Within GGA-PBEsol, Li2MgMn3O8 [R-3m] (-2.4% uniaxial deformation along [0001]) is found to have a ⟨ε⊥⟩ of 0.441 %.
gamma-InSe [R3m] (+2.25% uniaxial strain along [11-20]) was studied in PBE+D3(BJ), where its ⟨ε⊥⟩ equals -0.654 %.
WTaSe2Te2 [P-6m2] (-0.8% uniaxial deformation along [1-100]) was studied in rev-vdW-DF2, where its ⟨ε⊥⟩ equals 0.172 %.
Within GGA-PBEsol, KLaSn2O6 [P4/mmm] (-1% uniaxial deformation along [001]) is found to have a ⟨ε⊥⟩ of 0.248 %.
Within GGA-PBEsol, MgO [P4_2/mnm] (-2% uniaxial deformation along [001]) is found to have a ⟨ε⊥⟩ of 0.850 %.
Sn2GeTe3 [P-3m1] (-1.2% uniaxial strain along [1-100]) was studied in LDA, where its ⟨ε⊥⟩ equals 0.406 %.
Within GGA-PBE, CoNiSi4 [P4/mmm] (-1% uniaxial deformation along [001]) is found to have a ⟨ε⊥⟩ of 0.395 %.
Cs6CoZnCl10 [I-42m] (-1.6% uniaxial deformation along [110]) was studied in GGA-PBEsol, where its ⟨ε⊥⟩ equals 0.404 %.
Cu4Cl3Br [P3m1] (+1.2% uniaxial strain along [1-100]) was studied in GGA-PBEsol (remark: doubtful), where its ⟨ε⊥⟩ equals -0.427 %.
Within GGA-PBEsol, MnFe2Ni9 [P-3m1] (-1.5% uniaxial deformation along [11-20]) is found to have a ⟨ε⊥⟩ of 0.406 %.
Within GGA-PBEsol, Pt3In5Al [P3m1] (-0.5% uniaxial deformation along [0001]) is found to have a ⟨ε⊥⟩ of 0.174 %.
Al2AsSb [P-4m2] (-2% uniaxial strain along [110]) was studied in GGA-PBEsol, where its ⟨ε⊥⟩ equals 0.683 %.
ScBP2 [P-3m1] (-0.75% uniaxial deformation along [0001]) was studied in PBE+D3(BJ), where its ⟨ε⊥⟩ equals 0.153 %.
Within GGA-PBEsol, InGaCuO4 [R3m] (+2% uniaxial deformation along [0001]) is found to have a ⟨ε⊥⟩ of -0.773 %.
Within GGA-PBE, Cd2ZnS2Se [P3m1] (+1.2% uniaxial strain along [11-20]) is found to have a ⟨ε⊥⟩ of -0.392 %.
Within LDA, w-BN [P6_3mc] (+1% uniaxial deformation along [1-100]) is found to have a ⟨ε⊥⟩ of -0.097 %.
Within r²SCAN, ZrTi2Nb2N5 [R3m] (-1.2% uniaxial strain along [0001]) is found to have a ⟨ε⊥⟩ of 0.436 %.
Within GGA-PBE, SnC3 [P-4m2] (-1.6% uniaxial deformation along [001]) is found to have a ⟨ε⊥⟩ of 0.450 %.
Bi2O2Se [I4/mmm] (-3% uniaxial strain along [001]) was studied in GGA-PBEsol, where its ⟨ε⊥⟩ equals 0.647 %.
Within GGA-PBEsol, MgCd3S4 [R3m] (+1.6% uniaxial deformation along [0001]) is found to have a ⟨ε⊥⟩ of -0.488 %.
Ti2Te3 [P-31c] (+1.6% uniaxial deformation along [0001]) was studied in r²SCAN, where its ⟨ε⊥⟩ equals -0.428 %.
TaMoSe3Te [P3m1] (-1% uniaxial deformation along [1-100]) was studied in rev-vdW-DF2, where its ⟨ε⊥⟩ equals 0.222 %.
Within GGA-PBEsol, Fe3Co3Mg2C2 [P4mm] (+0.5% uniaxial deformation along [110]) is found to have a ⟨ε⊥⟩ of -0.140 %.
CuO [P4_2/mmc] (-1.5% uniaxial deformation along [001]) was studied in GGA-PBE, where its ⟨ε⊥⟩ equals 0.655 %.
Within GGA-PBE, Bi2RuFeO6 [R3] (+1.6% uniaxial deformation along [0001]) is found to have a ⟨ε⊥⟩ of -0.369 %.
stannite-type Cu2HgSnSe4 (+4.5% uniaxial deformation along [001]) was studied in r²SCAN, where its ⟨ε⊥⟩ equals -1.741 %.
Ba2BiTaO6 [R-3] (+1% uniaxial deformation along [0001]) was studied in GGA-PBEsol, where its ⟨ε⊥⟩ equals -0.290 %.
TiSi2C3 [P3m1] (+2% uniaxial strain along [0001]) was studied in GGA-PBE, where its ⟨ε⊥⟩ equals -0.345 %.
W3MoO12 [I4mm] (+1.6% uniaxial deformation along [001]) was studied in r²SCAN, where its ⟨ε⊥⟩ equals -0.245 %.
4H-Au (-0.75% uniaxial deformation along [0001]) was studied in GGA-PBEsol, where its ⟨ε⊥⟩ equals 0.332 %.
Within GGA-PBEsol, Hf2Mo2CN3 [P-6m2] (-1.5% uniaxial deformation along [11-20]) is found to have a ⟨ε⊥⟩ of 0.337 %.
Li2Co3NbO8 [R-3m] (-2% uniaxial deformation along [1-100]) was studied in GGA-PBE, where its ⟨ε⊥⟩ equals 0.601 %.